DFT results

At the r2SCAN+D4 level, a two-dimensional (2D) nanosheet of SrTl2O2 (R-3m, rhombohedral) (layer count 2) shows an E_vac − E_VBM of 5.20 eV.
According to DFT (r2SCAN), a (100) slab of Li2BaAs2 (I4/mmm, tetragonal) (d_slab = 6.7 Å) has an electron affinity (EA) of 2.41 eV.
According to DFT (r2SCAN), Hf5TiSi6 (C2, monoclinic) has an avg. distance from Ti to its 7 NNs of 2.709 Å and an avg. distance from Hf to its 7 NNs of 2.740 Å.
According to hybrid DFT (HSE06), a (10-10) slab of barium iridate (P63mc, hexagonal) (d_slab = 14.8 Å) (remark: doubtful: the cells may differ in a second way, such as a distortion that only some of them made, so their differences needn't come from the stated change) has a DOS near EF (about ±0.2 eV) of 0.271 states/eV per atom.
According to DFT (PBEsol), substitutional In on the Si site in Cu2SiSSe2 (Cmc21, orthorhombic) (1 out of 6) has a substitutional energy of 0.08 eV.
At the M06 level, Hg3Zn4Te7 (Cm) shows a calculated largest Eg near the Fermi energy of 1.479 eV and a calculated highest occupied to lowest unoccupied eigenvalue gap of 1.479 eV.
According to hybrid DFT (HSE06), substitutional P on the S site in LiAgAl2S4 (I-4, tetragonal) (1 out of 16) has a unit-cell edge length a of 5.668 Å, a c lattice constant of 10.32 Å, an average distance from the dopant site to its 4 nearest neighbors of 2.424 Å and a change in average atomic volume of 0.557 %.
According to EAM (force field), Ni2Cu3Ag3Al2 (Pm, monoclinic) has a vt (polycrystal) of 1.929 km/s and a Debye temperature ΘD from the average sound velocity of 265.8 K.
According to DFT (PBEsol), neutral N in an interstitial position in MnIr3 (I4/mmm, tetragonal) (in the iridium-rich limit, using a cell of 32 atoms) has a formation energy E_f of 2.15 eV.
At the hybrid DFT (HSE06) level, Rh4P4Se3S (R3, rhombohedral) shows a volume per atom of 15.8 Å³/atom.
According to AM05, a (110) slab of MgY2Au (P4/mmm, tetragonal) (d_slab = 7.8 Å) has a WF of 2.78 eV.
At the hybrid DFT (HSE06) level, LaPtCu4 (F-43m, cubic) shows a DOS near EF (about ±0.4 eV) of 0.402 states/eV per atom.
According to DFT (r2SCAN), a (100) thin film of YPdBC (thickness: approx. 9 Å, indexing: ordered cell, substitution: Cu for outermost Pd) has a WF of 3.36 eV.
According to hybrid DFT (HSE06), substitutional Ti on the vanadium site (site 2 of 2) in Ta2WV3C6 (P-1, triclinic) (1 out of 6) has a substitutional energy of -1.43 eV.
According to DFT (r2SCAN), the (100) surface of AgZnVO4 (I-4) (10.1 Å film) has a surface energy per unit area of 0.55 J/m2.
According to DFT (PBEsol), substitutional Cl on the S site in a sheet of titanium disulfide (1 out of 24) has a WF of 5.60 eV.
At the DFT (r2SCAN) level, a (11-20) slab of Mg4Pt2GaGe (P-6m2, hexagonal) (d_slab = 8.7 Å) shows a surface energy per unit area of 1.15 J/m2.
According to HSE06+D3, a two-dimensional (2D) nanosheet of MgMoF6 (C2/m, monoclinic) (layer count 2) has a cleaving energy of 0.23 J/m2.
At the DFT (r2SCAN) level, a neutral Mg-on-In antisite (site 2 of 2) in MgIn2VO6 (R3) (40-atom cell) shows a spin polarisation near the Fermi level of 69.47 %, a M_tot per cell of 3 μB and a highest spin magnetic moment among all atomic sites of 0.796 μB.
According to DFT (PBEsol), Mg3ZnGe2O8 (R-3m, rhombohedral) has a vt (polycrystal) of 4.393 km/s and a Debye temperature ΘD from the average sound velocity of 672.7 K.
According to r2SCAN+D3(BJ), substitutional Br on the Cl site (2-fold site) in H4CdCN2OCl2 (P-1, triclinic) (1 out of 8) has a unit-cell edge length a of 3.771 Å, a lattice parameter b of 8.092 Å, a c lattice constant of 9.806 Å, a mean dopant–nearest-neighbour distance of 2.427 Å and a change in average atomic volume of 1.550 %.
According to HISS, a neutral B-site vacancy (9-fold site) in TaW2B4 (Immm, orthorhombic) (supercell of 35 atoms) has a DOS near EF (about ±0.4 eV) of 0.228 states/eV per atom.
According to r2SCAN+rVV10, a neutral Te-site vacancy (next to 3 Mo) in WMo3Se4Te4 (Pmm2, orthorhombic) (supercell of 24 atoms) has a mean radial displacement of the defect's first coordination shell (positive outward) of -0.075 Å and a maximum host-atom displacement of 0.106 Å.
According to rVV10, substitutional As on the Te site (site 4 of 4) in Ge8SSe3Te4 (Pm, monoclinic) (1 out of 8) has a substitutional energy of 0.77 eV.